According to ωB97X-D3(BJ), the product complex of the gas-phase ligand exchange Rh(acac)(cod) + Al(CH3)2Cl → Rh(cod)Cl + Al(acac)(CH3)2 (singlet; acac: acetylacetonate, cod: 1,5-cyclooctadiene) has a Rh-O distance (bond that the reaction breaks) of 3.35 Å, a Rh-O Mayer bond order (bond that the reaction breaks) of 0.00, a Al-Cl distance (bond that the reaction breaks) of 2.43 Å, a Al-Cl Mayer bond order (bond that the reaction breaks) of 0.45, a Rh-Cl distance (bond that the reaction forms) of 2.35 Å and a Rh-Cl Mayer bond order (bond that the reaction forms) of 0.65.